First-principles data

We ran rev-vdW-DF2 on *MoO2Cl2 + *B → *MoO2Cl + *BCl on Mo(321) (remark: this method missed its lab check; only an estimate, as no saddle converged) and found that its activation barrier from the separately adsorbed reactants is 1.22 eV.
When an O atom (bonded to 1 In, 1 Ga and 1 Zn; to 1 In and 2 Ga without the defect; 3.33 Å from the defect) at interstitial H (charge -1; as a hydroxyl; nearest metals Zn at 2.5 Å, In at 2.7 Å, Zn at 2.7 Å, In at 3.0 Å and Ga at 3.1 Å) in amorphous 2:2:1 indium-gallium-zinc oxide is calculated with r2SCAN (remark: not checked against measurements; a learned potential made the glass; metals trap two of the electrons, and in HSE06 such forms are almost never as stable as charge +1; without the cell's charged background, about 0.2 eV higher per unit of positive charge; with the core hole its sign may differ), the initial-state O 1s binding-energy shift (relative to its element's mean in the defect-free film) is -0.41 eV and the initial-state O 1s binding-energy shift (relative to the same atom without the defect) is -0.49 eV.
When Pca2₁ ZrO2 with 6.25% Ti on the cation sites ((001) film, -2% biaxial strain, one Zr30Ti2O64 SQS) is calculated with r2SCAN+rVV10, the density is 6.121 g/cm³ and the effective polar phonon frequency is 316 cm-1.
When an O atom (bonded to 2 Zr at 2.04 to 2.25 Å and 2 Hf at 2.24 to 2.28 Å; 2.3 Å from the defect's centre; 2.4 Å into the orthorhombic Hf0.5Zr0.5O2 from the interface) at an O vacancy (charge 0; 3.0 Å into the orthorhombic Hf0.5Zr0.5O2 from the interface) in a stack of o-Hf0.5Zr0.5O2(100) on a-SiO2 is calculated with r2SCAN ΔSCF on HSE06 geometries (remark: atoms' shifts narrowly missed their lab check; one small model of the interface; the alloy is an ordered stand-in), the core-level O 1s binding-energy shift (relative to the mean line inside the orthorhombic Hf0.5Zr0.5O2 without the defect) is 0.22 eV.
When monoclinic (P21/c) HfO2 with Sn on 12.5% of the cation sites (stress-free, one quasi-random Hf28Sn4O64 cell) is calculated with HSE06 (remark: not checked against measurements), the calculated band gap (counting any defect levels) is 5.27 eV.
When a full inhibitor layer of CF3COOH (bound by CF3COOH → C2O2F3* + ½ H2) on clean Ru(0001) surface (6.3 molecules per nm² in a 1.57 nm² surface cell) is calculated with r2SCAN+rVV10 (remark: this method missed its lab check on layers' densities and losses), the mean reaction energy per molecule is -1.68 eV and the reaction energy of putting back the most weakly held molecule is -0.92 eV.
We ran ωB97X-D3(BJ) on gaseous Fe(CO)4(OH2)⁺ (doublet, cation of: aquatetracarbonyliron) and found that its Hirshfeld charge on the Fe atom is 0.10 e, its least positive Hirshfeld charge on one carbonyl ligand is 0.13 e, its most positive Hirshfeld charge on one carbonyl ligand is 0.16 e, its Hirshfeld charge on the aqua ligand is 0.31 e, its Hirshfeld spin population on the Fe atom is 0.93 and its lowest Hirshfeld spin population on one carbonyl ligand is 0.01.
When dissociative electron attachment to gas-phase Zr(O)H2 yielding ZrH2⁻ + O is calculated with r2SCAN-D4//ωB97X-D3(BJ) (remark: not checked against measurements), the thermochemical threshold energy at 0 K is 7.22 eV.
When the fluorinated rutile SnO2 (110) facet with 4.7 × 10¹⁴ terminal F/cm² and 4.7 × 10¹⁴ bridging F/cm², after replacement of 2.3 × 10¹⁴ O/cm² by 2 F each (1.29 nm² slab cell) is calculated with r2SCAN+rVV10 (remark: a rebuilt layer, which a real surface needn't reach; sensitive to the slab's thickness), the mean Bader charge before the modification (lifted surface Sn bonded to 3 F of the added atoms) is 2.68 e, the mean Bader charge after the modification (lifted surface Sn bonded to 3 F of the added atoms) is 2.78 e, the mean length of the intact back bonds to F before the modification (lifted surface Sn bonded to 3 F of the added atoms) is 2.080 Å and the mean length of the intact back bonds to F after the modification (lifted surface Sn bonded to 3 F of the added atoms) is 2.211 Å.
We ran HSE06 on substitutional Ti on the Ga site in hexagonal gallium(III) nitride (charge 0, spin 1/2, about Cs symmetry, nucleus: Ti with 4 N at 1.99 to 2.04 Å, part of the defect and with the most spin) (remark: transition-metal guests' couplings missed their lab check; much of the isotropic part may be the PAW potential's error; the orbital term is left out, and may be large) and found that its isotropic ⁴⁷Ti hyperfine coupling a is 36.0 MHz.
We ran harmonic transition-state theory on r2SCAN+rVV10//rev-vdW-DF2 on the reaction Ta(CH3)3Cl2* + Al(CH3)3* → Al(CH3)3Cl* + Ta(CH3)3Cl* on Al-terminated Al3Ta(110) (remark: the same calculation in rev-vdW-DF2 missed its lab check on barriers; an adsorbed state has a lower form, perhaps behind a barrier; DFT didn't follow the whole path) and found that its log10 of the forward rate constant in s⁻¹ (200 °C, per site at unit coverages) is 7.5, its log10 of the forward rate constant in s⁻¹ (300 °C, per site at unit coverages) is 8.2 and its log10 of the forward rate constant in s⁻¹ (400 °C, per site at unit coverages) is 8.7.
We ran r2SCAN on a Ga atom (bonded to 4 O; to 5 O without the defect; 2.43 Å from the defect) at an O vacancy (charge 0; the missing O was bonded to 3 In and 1 Ga; nearest metals In at 1.8 Å, In at 2.0 Å, In at 2.2 Å, Ga at 2.4 Å and Ga at 3.3 Å) in am-InGaZnO4 (remark: such values missed their lab check; a learned potential made the glass) and found that its quadrupole coupling C_Q of ⁷¹Ga is 25.9 MHz and its field-gradient asymmetry η is 0.27.
We ran LAK on r2SCAN geometries on Si:In (Fd-3m, [In] = 9.2×10²⁰ cm⁻³, 1.85% of Si sites) (periodic dopants in the neutral charge state, lattice vectors of the r2SCAN-relaxed undoped host, spin-orbit effects omitted) (remark: not checked against measurements; its carriers are neither clearly free nor bound) and found that its band velocity relative to the undoped band's (corrected for the array's band folding, valence band, at the level that one hole per dopant would reach) is 0.93, its spectral weight kept by the unfolded band (valence band, at the level that one hole per dopant would reach) is 62 %, its share of the band on In (valence band, at the level that one hole per dopant would reach) is 15 % and its share of the band on the replaced atom before doping (valence band, at the level that one hole per dopant would reach) is 1.9 %.
When the (001) surface plane of PtSi (platinum silicide) (space group Pnma, no. 62) (outer planes as cut: Pt/Si/Si/Pt at depths of 0.0/0.7/1.7/2.3 Å, axes: 5.7 × 3.6 × 6.0 Å) is calculated with rev-vdW-DF2 (remark: not checked against measurements), the surface energy is 2.10 J/m².
When Mo-doped monoclinic ZrO2 (P21/c) with 12.5% of cation sites doped and charge-compensating cation vacancies on 6.25% of cation sites (σ = 0, single SQS configuration, Zr26Mo4O64) is calculated with HSE06 on r2SCAN+rVV10 geometries (remark: not checked against measurements), the energy relative to the polar Pca21 phase is -56.2 meV per formula unit.
We ran r2SCAN + SOC on monoclinic RhBi2 (r²SCAN geometry, b < a < c setting) (remark: its Fermi surface is small, so slight doping could change this greatly) and found that its product ρλ of resistivity and mean free path (constant mean free path, from the conductivity's mean over directions) is 176 ×10⁻¹⁶ Ω m².
We ran BEEF-vdW on rev-vdW-DF2 geometries on an ordered monolayer of the aminosilane C6H17NSi (O-H* + R-SiMe2(NMe2) → O-SiMe2R* + HNMe2, R = ethyl) on OH-covered (0001) face of α-Al2O3 bearing 15.3 bridging OH groups per square nanometre (2.56 molecules per square nanometre, with 2 in the computational cell) (remark: not checked against measurements) and found that its reaction energy per molecule (from the uncoated surface and the gas, negative if favourable) is -0.29 eV.
When (cyclopentadienyl)tris(dimethylamido)hafnium adsorbed on a full inhibitor layer of ethanethiol (bound by EtSH + OH* → C2H5S* + H2O; 3.3 per nm²), less one molecule per cell, on amorphous HfO2 with 6.7 OH per nm² (1.19 nm² cell) is calculated with HSE06-D3(BJ)//r2SCAN+rVV10 (remark: not checked against measurements; one patch of a glass that a learned potential made), the molecular adsorption energy (negative if bound) is -1.46 eV.
We ran LDA on wurtzite AlN with 4.17% Yb on the cation sublattice (σ = 0, single SQS configuration, Al46Yb2N48) (remark: not checked against measurements) and found that its lattice constant a is 3.114 Å and its lattice constant c is 4.966 Å.
We ran r2SCAN on interfacial Mo in the Ru(0001)/N-TiN(111) coincidence interface (N-terminated TiN) (substitutional solute on the Ru sublattice at 0.8 Å from the interfacial plane, 1.01 nm² per solute, 16:13 supercell matching, rotation 13.9°, in-plane strain in TiN of 0.3% and 0.3%) (remark: not checked against measurements; an idealized interface, with no sites tried inside the TiN) and found that its segregation energy from a substitutional site in bulk Ru (negative if bound) is -1.00 eV.
When interstitial O at the asymmetric 52.2° grain boundary (3 -4 0)/(2 -11 10) (Σ75) in CsCl-type NiAl (site ranked 3 of 141 from the most stable by a learned potential, 0.81 solute atoms per nm²) is calculated with r2SCAN (remark: may depend on the cell's size), the shortest O-Al distance is 1.90 Å and the Voronoi volume of the O solute is 9.2 Å³.
When MoOCl4 adsorbed on a full inhibitor layer of butylphosphonic acid (bound by BuPO3H2 + OH* → PC4H10O3* + H2O; 3.4 per nm²) on amorphous SiO2 surface bearing 4.1 OH groups per nm² (1.45 nm² surface unit cell, gas-phase pressure of 10 Pa) is calculated with transition-state theory on rev-vdW-DF2//r2SCAN+rVV10 (remark: not checked against measurements; one patch of a glass that a learned potential made; the slab has a lower form; with estimated vibrations), the log10 of the equilibrium fractional coverage by the intact molecule, ignoring reactions (400 °C) is -9.3.
When an EtCp overlayer on the (0001) face of cobalt (slab cell with a surface area of 0.85 nm²) is calculated with rev-vdW-DF2, the work function (1.2 per nm²) is 4.07 eV, the mean Bader charge per adsorbate (1.2 per nm²) is -0.49 e, the work function (2.4 per nm²) is 3.63 eV, the mean Bader charge per adsorbate (2.4 per nm²) is -0.58 e, the work function (3.5 per nm²) is 3.58 eV and the mean Bader charge per adsorbate (3.5 per nm²) is -0.59 e.
We ran LAK on r2SCAN geometries on an O atom (bonded to 2 In, 1 Ga and 1 Zn; to 1 In, 1 Ga and 1 Zn without the defect; 3.69 Å from the defect) at an O vacancy (charge +2; the missing O was bonded to 1 In, 1 Ga and 2 Zn; nearest metals Zn at 2.4 Å, Zn at 2.4 Å, Ga at 2.6 Å, Zn at 3.3 Å and Ga at 3.4 Å) in amorphous 1:1:2 indium-gallium-zinc oxide (remark: such values missed their lab check; a learned potential made the glass; includes a lasting rearrangement of the glass) and found that its quadrupole coupling C_Q of ¹⁷O is -1.95 MHz.
We ran CCSD(T)//PBE0-D3(BJ) on the gas-phase reaction Ga(NEt2) → Ga(NHEt) + C2H4 (remark: not checked against measurements) and found that its reaction enthalpy at 298 K is 75.5 kJ/mol.
We ran RPBE-D3//r2SCAN+rVV10 on AlMe2Cl adsorbed on bare In0.5Ga0.5As(110) (coverage 0.69 per nm², intact) (remark: the same calculation in r2SCAN+rVV10 missed its lab check; the alloy is an ordered stand-in) and found that its adsorption energy (against half a free [AlMe2Cl]2 molecule) is -0.80 eV.
We ran transition-state theory on HSE06-D3(BJ)//r2SCAN+rVV10 on methoxytrimethylsilane adsorbed on amorphous Si3N4 with surface densities of 4.3 NH2 and 4.3 NH per nm² (in-plane cell area 1.16 nm²) (remark: not checked against measurements; one patch of a glass that a learned potential made; the slab has a lower form) and found that its Arrhenius activation energy of molecular desorption (250 °C) is 0.66 eV, its log10 of the rate constant of molecular desorption in s⁻¹ (150 °C) is 9.4, its log10 of the rate constant of molecular desorption in s⁻¹ (250 °C) is 11.0, its log10 of the rate constant of molecular desorption in s⁻¹ (350 °C) is 12.0 and its log10 of the rate constant of molecular desorption in s⁻¹ (450 °C) is 12.7.
When a free-standing (100) film of 3 cation layers cut from body-centred tetragonal (P42/mnm) AlN (indices based on a 5.3 × 5.3 × 3.1 Å unit cell, bare surfaces) is calculated with HSE06 on r2SCAN+rVV10 geometries (remark: not checked against measurements; the k-mesh can miss a band edge), the ionisation energy (mean of both faces) is 6.24 eV, the electron affinity (mean of both faces) is 1.92 eV and the calculated band gap (counting any surface states) is 4.32 eV.
When a shorted MIM capacitor with a wurtzite GaN(0001) dielectric and Au(111) electrodes (8 cation planes thick, fcc Au strained to fit the film, abrupt single-domain model, at the interface that the polarization points away from) is calculated with r2SCAN+rVV10 (remark: not checked against measurements), the distance from the film's outermost cations to the electrode's first plane is 2.78 Å, the buckling of the electrode's first plane is 0.37 Å, the Bader charge of the nearer half of the electrode is 2.01 e/nm², the mean Bader charge of the film's outermost N is -1.41 e and the greatest height of the film's N beyond its outermost cations is 0.61 Å.
When an ordered monolayer of the phosphonic acid C6H7O3P (R-PO(OH)2 → RPO3H* + ½ H2, R = phenyl) on bare Cu(100) surface is calculated with optB88-vdW on rev-vdW-DF2 geometries (remark: not checked against measurements; a small difference, which magnifies errors), the reaction energy per added molecule (on going from 3.94 to 4.51 per nm², negative if favourable) is -1.9 eV.
When a Ga atom (bonded to 4 O; 3.33 Å from the defect) at an O vacancy (charge 0; the missing O was bonded to 3 Ga; nearest metals Ga at 1.4 Å, Ga at 1.6 Å, Ga at 2.3 Å, Zn at 3.2 Å and Ga at 3.3 Å) in a-Ga-Zn-O (cation ratio Ga:Zn = 2:1) is calculated with HSE06 on r2SCAN geometries (remark: such values missed their lab check; a learned potential made the glass), the quadrupole coupling C_Q of ⁷¹Ga is -15.4 MHz.
We ran r2SCAN ΔSCF on r2SCAN+rVV10 geometries on a surface Ni atom (bonded to 5 Si, and to As of the adsorbate; 0.1 Å below the adsorbate-free surface's top heavy atom) beside reacted AsH3 (split into AsH (on Ni and Si) and 2 × H (on Si)) on bare Pnma-NiSi(010) (shortest cell edge along b) (surface coverage 0.89 nm⁻²) (remark: its lab check passed, but had no case like this; the thin slab distorts; the surface is metastable, as it has a lower form; its calibration, in a metal, may not carry over; other products may be lower) and found that its core-level Ni 2p3/2 binding energy (from the Fermi level, calibrated to one measured line) is 853.17 eV.